{"compound": "amorphous Si3N4 with 4.3 NH2 and 4.3 NH per nm² versus amorphous SiO2 with 4.1 OH per nm²", "system": "initial uptake of methoxo(methyl)bis(methylcyclopentadienyl)hafnium with no inhibitor, precursor at 10 Pa", "method": "transition-state theory on rev-vdW-DF2//r2SCAN+rVV10 (no better than guessing on published processes)", "remark": "this method missed its lab check on sticking probabilities; first steps on ideal surfaces, not a film's selectivity; one patch of a glass that a learned potential made; the reference surface relaxed to a lower form; the slab has a lower form; this approach missed its lab check on selectivity", "decadic logarithm of the uptake rate ratio r(Si₃N₄)/r(SiO₂) at 150 °C": -10.3, "decadic logarithm of the uptake rate ratio r(Si₃N₄)/r(SiO₂) at 250 °C": -9.2, "decadic logarithm of the uptake rate ratio r(Si₃N₄)/r(SiO₂) at 350 °C": -7.9}